With r²SCAN, we obtain for the (101) surface plane of CaY2O2 in I4/mmm (film 11.3 angstroms in thickness) a work function of 2.54 eV. Calculations on a thin film exposing the (100) face of VRh2 (thickness of about 10 Å, with substitution of the outermost Rh by Cu) with HSE06 yield a work function of 4.55 eV. Calculations on a sheet of NbTe2 in P63/mmc (2 layers) with rVV10 (remark: doubtful) yield a work function of 5.26 eV. With r²SCAN+SOC, we obtain for a sheet of Lu2CAt2 in P-3m1 (3 layers) (remark: doubtful) a work function of 3.85 eV.